Simulation summary

AgSbS2 (P2/c) was studied in r2SCAN, where its hole mass (at 22° from the normal to the bc plane) equals 0.38 m_e, its hole mass (at 3° from [10−1]) equals 0.48 m_e and its hole mass (along b) equals 2.2 m_e.

monoclinic C<sub>22</sub>H<sub>28</sub>N<sub>2</sub>O<sub>2</sub>S<sub>2</sub> (C2, #5) was studied in r²SCAN+rVV10, where its mean Bader basin volume (C) equals 9.6 Å³, its mean Bader basin volume (H) equals 6.6 Å³, its mean Bader basin volume (O) equals 14.9 Å³, its mean Bader basin volume (N) equals 10.8 Å³ and its mean Bader basin volume (S) equals 26.5 Å³.

tetragonal CaY<sub>2</sub>InN (P4/mmm, #123) was studied in r2SCAN, where its states at the Fermi level per eV per atom of its element (Ca 3d) equals 0.057, its states at the Fermi level per eV per atom of its element (Y 4d) equals 0.14, its states at the Fermi level per eV per atom of its element (In 5s) equals 0.002, its states at the Fermi level per eV per atom of its element (In 5p) equals 0.052 and its states at the Fermi level per eV per atom of its element (N 2p) equals 0.004.

Nb9Pt4Ge (I4/mcm) was studied in r2SCAN, where its width of hyperbolic range equals 0.00 eV and its mean interband ε2 from 800 to 2500 nm equals 65.

Within r2SCAN, CoPt9Sn2 (P4/mmm) is found to have an electrons per atom (filled shells, Sn 5p) of 2.5 and a band centre from the Fermi level (filled shells, Sn 5p) of -5.33 eV.

Within r²SCAN+rVV10, La5P4O (I4) is found to have a bulk modulus of 69 GPa.

Within r2SCAN, cubic V<sub>3</sub>Zn<sub>2</sub>C (P4<sub>1</sub>32, #213) is found to have a colour CIELAB (L*) of 78, a colour CIELAB (a*) of 1, a colour CIELAB (b*) of 1 and a colour CIELAB (C*) of 1.

orthorhombic CuPtGaO<sub>4</sub> (Imma, #74) was studied in r2SCAN, where its electron density of states mass equals 0.66 m_e, its effective density of conduction states at 300 K equals 1.4e+19 per cm³, its distance to the next conduction band equals 0.73 eV, its hole mass equals 5.1 m_e, its hole density of states mass equals 10 m_e and its effective density of valence states at 300 K equals 8.5e+20 per cm³.

Within r2SCAN, monoclinic SrAl<sub>2</sub>As<sub>2</sub> (P2/m, #10) is found to have an elastic constant (C44) of 28.3 GPa, an elastic constant (C55) of 34.8 GPa, an elastic constant (C66) of 58.1 GPa, an elastic constant (C15) of 0.0 GPa, an elastic constant (C25) of 4.1 GPa and an elastic constant (C35) of 3.0 GPa.

tetragonal Sc<sub>4</sub>Ir<sub>3</sub>Ag (P4/mmm, #123) was studied in r2SCAN, where its mean Bader basin volume (Sc) equals 10.1 Å³, its mean Bader basin volume (Ir) equals 24.6 Å³ and its mean Bader basin volume (Ag) equals 25.2 Å³.

tetragonal Pd<sub>2</sub>Pt (I4/mmm, #139) was studied in r2SCAN, where its nearest neighbours (Pd–Pd) equals 2.76 Å and its nearest neighbours (Pt–Pt) equals 2.76 Å.

YPd2CuAl4 (R-3m) was studied in r2SCAN, where its unscreened plasma energy of free electrons equals 5.26 eV, its least unscreened plasma energy over polarisations equals 3.32 eV, its lowest plasmon equals 15.56 eV, its plasmonic quality −ε1/ε2 at 633 nm equals 0.35, its sunlight absorbed by an opaque piece equals 39 % and its daylight through a 10 nm film equals 34 %.